Simulation summary

face-centered cubic Ir(111) with a commensurate 1×1 adlayer of atomic oxygen (one atom per cell), primitive surface cell by DFT-r2SCAN (remark: the layer's order was imposed) → average Ir–O bond length between deposited atoms and the substrate 2.00 angstrom